monoclinic CsAg3S2 (space group C2/m, #12) by r2SCAN+rVV10 with independent particles and HSE06's gap, where absorption reaches 1 per μm → photon energy at which the absorption coefficient reaches 1 μm⁻¹ 1.37 eV
tetragonal Hg4BrF (space group I4mm, #107) by r2SCAN+rVV10 with independent particles and HSE06's gap, where absorption reaches 1 per μm (remark: by direct transitions alone, 0.02 eV above the indirect gap) → photon energy at which the absorption coefficient reaches 1 μm⁻¹ 0.81 eV
rhombohedral Na4CaP2 (space group R-3m, #166) by r2SCAN+rVV10 with independent particles and r2SCAN+rVV10's gap, where absorption reaches 1 per μm (remark: by direct transitions alone, 0.13 eV above the indirect gap) → photon energy at which the absorption coefficient reaches 1 μm⁻¹ 1.62 eV
orthorhombic NaCdSb (space group Pnma, #62) by r2SCAN+rVV10 with independent particles and HSE06's gap, where absorption reaches 1 per μm → photon energy at which the absorption coefficient reaches 1 μm⁻¹ 0.90 eV
Sn2SeS (space group Pmn21) by r2SCAN with independent particles and vdW-DF3-opt2's gap, where absorption reaches 1 per μm (remark: by direct transitions alone, 0.40 eV above the indirect gap) → photon energy at which the absorption coefficient reaches 1 μm⁻¹ 0.98 eV
orthorhombic LiCuZrS3 (space group Cmcm, #63) by an independent-particle absorption spectrum (r2SCAN, shifted to HSE06's gap) → photon energy at which the absorption coefficient reaches 1 μm⁻¹ 1.38 eV, high-frequency dielectric constant ε∞ in the independent-particle approximation 8.24, static birefringence Δn (IPA) 0.385, long-wavelength refractive index (IPA) 2.87, variation of the optical absorption onset with polarisation 0.96 eV, theoretical absorption onset relative to the band gap 0.04 eV
trigonal BaAlGeH (space group P3m1, #156) by r2SCAN+rVV10 with independent particles and HSE06's gap, where absorption reaches 1 per μm (remark: by direct transitions alone, 0.43 eV above the indirect gap) → photon energy at which the absorption coefficient reaches 1 μm⁻¹ 1.64 eV
YPtSb (space group F-43m) by r2SCAN+rVV10 with independent particles and r2SCAN+rVV10's gap, where absorption reaches 1 per μm → photon energy at which the absorption coefficient reaches 1 μm⁻¹ 0.67 eV
cubic ThTiBr8 (space group P-43m, #215) by r2SCAN+rVV10 with independent particles and HSE06's gap, where absorption reaches 1 per μm → photon energy at which the absorption coefficient reaches 1 μm⁻¹ 3.75 eV
hexagonal MgZn2BN3 (space group P63mc, #186) by r2SCAN+rVV10 with independent particles and HSE06's gap, where absorption reaches 1 per μm → photon energy at which the absorption coefficient reaches 1 μm⁻¹ 1.90 eV
monoclinic Si2P6O3F2 (space group P2, #3) by r2SCAN+rVV10 with independent particles and HSE06's gap, where absorption reaches 1 per μm → photon energy at which the absorption coefficient reaches 1 μm⁻¹ 1.36 eV
pyrochlore yttrium dititanate by r2SCAN with independent particles and HSE06's gap, where absorption reaches 1 per μm → photon energy at which the absorption coefficient reaches 1 μm⁻¹ 4.52 eV
rhombohedral cadmium cyanamide (space group R-3m, #166), gap: HSE06, wavelength: 589, thickness: 500 by r2SCAN with independent particles and HSE06's gap, where absorption reaches 1 per μm (remark: by direct transitions alone, 1.14 eV above the indirect gap) → photon energy at which the absorption coefficient reaches 1 μm⁻¹ 4.77 eV
trigonal KPd2Se3 (space group P-3m1, #164) by an independent-particle absorption spectrum (r2SCAN, shifted to HSE06's gap) (remark: by direct transitions alone, 0.16 eV above the indirect gap) → photon energy at which the absorption coefficient reaches 1 μm⁻¹ 1.34 eV
tetragonal BaSnTeS (space group P4/nmm, #129) by r2SCAN+rVV10 with independent particles and HSE06's gap, where absorption reaches 1 per μm → photon energy at which the absorption coefficient reaches 1 μm⁻¹ 0.98 eV
orthorhombic K4HfTe3Cl2 (space group Cmcm, #63), gap: own, wavelength: 589, thickness: 500 by r2SCAN+rVV10 with independent particles and r2SCAN+rVV10's gap, where absorption reaches 1 per μm → photon energy at which the absorption coefficient reaches 1 μm⁻¹ 0.73 eV
cristobalite-like boron phosphate, gap: HSE06, wavelength: 589, thickness: 500 by r2SCAN with independent particles and HSE06's gap, where absorption reaches 1 per μm (remark: by direct transitions alone, 0.97 eV above the indirect gap) → photon energy at which the absorption coefficient reaches 1 μm⁻¹ 10.48 eV
RbNbS3 (space group Cmc21) by an independent-particle absorption spectrum (r2SCAN+rVV10, shifted to HSE06's gap) → photon energy at which the absorption coefficient reaches 1 μm⁻¹ 1.79 eV, high-frequency dielectric constant ε∞ in the independent-particle approximation 7.32, variation of the optical absorption onset with polarisation 0.57 eV, theoretical absorption onset relative to the band gap 0.89 eV
trigonal Li2ThCl6 (space group P-31m, #162), gap: HSE06, wavelength: 589, thickness: 500 by r2SCAN+rVV10 with independent particles and HSE06's gap, where absorption reaches 1 per μm (remark: by direct transitions alone, 0.03 eV above the indirect gap) → photon energy at which the absorption coefficient reaches 1 μm⁻¹ 6.30 eV
orthorhombic Ca3SnH2 (space group Cmcm, #63) by r2SCAN with independent particles and r2SCAN's gap, where absorption reaches 1 per μm → photon energy at which the absorption coefficient reaches 1 μm⁻¹ 1.07 eV
trigonal Nb3TeCl7 (space group P-3m1, #164) by r2SCAN+rVV10 with independent particles and HSE06's gap, where absorption reaches 1 per μm → photon energy at which the absorption coefficient reaches 1 μm⁻¹ 1.59 eV
orthorhombic InSn8 (space group Imma, #74) by r2SCAN+rVV10 with independent particles and HSE06's gap, where absorption reaches 1 per μm (remark: by direct transitions alone, 0.23 eV above the indirect gap) → photon energy at which the absorption coefficient reaches 1 μm⁻¹ 0.86 eV
Rb2TaNbN4 (space group I-4) by r2SCAN+rVV10 with independent particles and HSE06's gap, where absorption reaches 1 per μm (remark: by direct transitions alone, 0.11 eV above the indirect gap) → photon energy at which the absorption coefficient reaches 1 μm⁻¹ 3.30 eV
InSbO4 (space group I41md) by r2SCAN+rVV10 with independent particles and HSE06's gap, where absorption reaches 1 per μm (remark: 0.55 eV above the gap) → photon energy at which the absorption coefficient reaches 1 μm⁻¹ 2.81 eV